r2SCAN with HSE06 band edges run on MgCdO2 [R-3m], Mg vacancy, in the growth that favours it most finished: formation energy with Fermi level at valence band top (charge +4) = 4.05 eV, formation energy with Fermi level at valence band top (charge +2) = 3.05 eV, formation energy with Fermi level at valence band top (charge 0) = 4.67 eV, formation energy with Fermi level at valence band top (charge -1) = 4.74 eV, formation energy with Fermi level at valence band top (charge -2) = 5.84 eV
r2SCAN run on 4H-SiC [P63mc] finished: energy above hull = 0.0 meV/atom, cohesive energy = 6.44 eV/atom, density = 3.22 g/cm³ [measured: density 3.21 g/cm³ (mixed 4H and 6H, ceramic, sintered with 1.5 wt% C added, about 0.6 wt% O in powder); SiC (phase not stated): cohesive energy 295 kcal/mol (four-coordinate structure)]
HSE06 run on AgMg2GaS4 [I-42m], S vacancy finished: transition level above valence band (+2/0) = 1.34 eV, transition level below conduction band (+2/0) = 1.93 eV, transition level above valence band (0/-1) = 3.12 eV, transition level below conduction band (0/-1) = 0.15 eV
r2SCAN run on 2H-aluminium nitride, complex formed by a N self-interstitial and Hf on the Al site finished: binding energy (positive if they attract) (Hf_Al(+1) + N_i(+1) → Hf_Al–N_i(+2)) = -0.66 eV, binding energy (positive if they attract) (Hf_Al(+1) + N_i(0) → Hf_Al–N_i(+1)) = 0.79 eV, binding energy (positive if they attract) (Hf_Al(+1) + N_i(-1) → Hf_Al–N_i(0)) = 1.62 eV, binding energy (positive if they attract) (Hf_Al(+1) + N_i(-3) → Hf_Al–N_i(-2)) = 2.93 eV
r2SCAN run on Lu0.5Bi0.5VO4 [I41/a], random alloy finished: mixing energy = 6.4 meV/atom, interaction parameter = 0.154 eV per shared site, density = 7.08 g/cm³, volume above Vegard's law = 0.0 %
r2SCAN run on monoclinic FePS [No. 14] finished: energy above hull = 37 meV/atom, cohesive energy = 4.13 eV/atom, density = 5.06 g/cm³ [measured: density 4.84 g/cm³ (arsenopyrite type, 298 K, X-ray density)]
PBE0 run on monoclinic HfZrO4 (hafnium zirconate) [No. 7], complex formed by Sc on the Hf site and Al on the Zr site, long-range-ordered alloy (remark: Al_Zr–Sc_Hf can rearrange into a lower defect) finished: binding energy (positive if they attract) (Al_Zr(-1) + Sc_Hf(-1) → Al_Zr–Sc_Hf(-2)) = -0.07 eV
r2SCAN+U run on Ruddlesden-Popper Sr2MnO4, neutral vacancy on the Mn sublattice, in the manganese-rich limit finished: change of net moment = 1 μB
r2SCAN with HSE06 band edges run on InAlP2 [I-42d], Si on Al's site, in the growth that favours it most (remark: further charges may be stable) finished: formation energy with Fermi level in mid gap = 0.06 eV
r2SCAN+rVV10 run on hexagonal PtTe2 (platinum ditelluride) [No. 186] finished: layer electron affinity = 4.12 eV, layer thickness between outermost nuclei = 2.81 Å, layer strain when freed = -0.9 %, layer spacing in the crystal = 5.74 Å, shortest contact between layers = 3.75 Å
r2SCAN run on C-type yttrium sesquioxide, complex formed by F on the O site and Al on the Y site finished: lowest energy found relative to the nearest pair (charge +1, 4.97 Å apart) = 0.60 eV, lowest energy found relative to the nearest pair (charge +1, 5.23 Å apart) = 0.37 eV
HSE06 run on orthorhombic Ba4Sn3O10 [No. 64], (010) slab, terminated by O over Ba and Sn, from the bulk band edges finished: ionization potential = 5.34 eV
r2SCAN run on cubic TiW7 [No. 229], Pd in dilute solid solution (remark: it replaces W; with a chemical potential of -0.02 eV for the replaced atom) finished: heat of solution from its element = 1.01 eV
r2SCAN run on rhombohedral Ba2CuO2Cl [No. 166], neutral vacancy on the Cl sublattice, in the chlorine-rich limit finished: defect formation energy = 4.91 eV
r2SCAN+rVV10 with HSE06 band edges run on sulvanite-type Cu3VTe4 [P-43m], interstitial Cu finished: zero phonon line (hole capture at charge 0) = 0.70 eV, relaxation energy (hole capture at charge 0) = 0.04 eV, emission peak if radiative (hole capture at charge 0) = 0.66 eV, emission width at 300 K (hole capture at charge 0) = 0.11 eV
r2SCAN+rVV10 with HSE06 band edges run on rhombohedral Mg4ZnSe5 [No. 160], vacancy on the Zn sublattice, at the allowed chemical potentials that minimize its formation energy (remark: further charges may be stable) finished: formation energy with Fermi level at valence band top (charge +3) = 1.11 eV, formation energy with Fermi level at valence band top (charge +2) = 0.86 eV, formation energy with Fermi level at valence band top (charge 0) = 2.38 eV, formation energy with Fermi level at valence band top (charge -1) = 3.06 eV, formation energy with Fermi level at valence band top (charge -2) = 4.90 eV